DFT results

According to r2SCAN, Ca2Pd2Cu in C2/m, monoclinic has an a-axis length of 7.055 Å, a unit-cell edge length b of 8.555 Å and a cell length c of 4.273 Å.
At the r2SCAN level, Rh8Co in I4/mmm (remark: not the ground state) shows an a-axis length of 8.011 Å, a cell length c of 3.781 Å, a theoretical density of 12.07 g/cm³, a nearest-neighbor distance averaged over all atoms of 2.646 Å and a closest atom–atom distance of 2.637 Å.